First-principles data

Task: estimate the DFT (PBEsol) result for YAlN2 (space group P3m1, trigonal) ((0001) in-plane biaxial strain of +3%, no out-of-plane cell relaxation).
Answer: energy relative to the unstrained structure 21.37 meV/atom and average in-plane stress (tensile positive) 7.819 GPa

Task: estimate the PBEsol+SOC result for AlBPSb (space group P3m1, trigonal) (+2.4% strain along [0001], no Poisson relaxation).
Answer: energy relative to the unstrained structure 7.346 meV/atom and uniaxial stress σ (positive in tension) 4.982 GPa

Q: What does DFT (PBEsol) give for antifluorite Na2Se ((110) in-plane biaxial strain of +2%, no out-of-plane cell relaxation)?
A: The energy relative to the unstrained structure is 3.702 meV/atom and the average in-plane stress (tensile positive) is 1.105 GPa.

Task: estimate the PET-OMat-S (machine-learned potential) result for HfNiGe (space group F-43m, cubic) (-3.6% equibiaxial strain in (001)).
Answer: energy relative to the unstrained structure 41.23 meV/atom and average in-plane stress (tensile positive) -11.47 GPa

Task: estimate the MACE-MPA-0 (machine-learned potential) result for zinc-blende AlP (+1% equibiaxial strain in (001)).
Answer: energy relative to the unstrained structure 1.462 meV/atom and average in-plane stress (tensile positive) 1.127 GPa

Task: estimate the r2SCAN meta-GGA result for cristobalite-type BPO4 (space group I-4, tetragonal) (+1% equibiaxial strain in (110)).
Answer: energy relative to the unstrained structure 0.834 meV/atom and average in-plane stress (tensile positive) 1.845 GPa

Task: estimate the PBE+D3(BJ) result for Zn2SSe (space group P3m1, trigonal) (-1.5% equibiaxial strain in (0001)).
Answer: energy relative to the unstrained structure 4.708 meV/atom and average in-plane stress (tensile positive) -2.187 GPa

Task: estimate the DFT (PBE) result for K2Te (space group Fm-3m) (+2% biaxial strain in the (001) plane).
Answer: energy relative to the unstrained structure 2.888 meV/atom and average in-plane stress (tensile positive) 0.496 GPa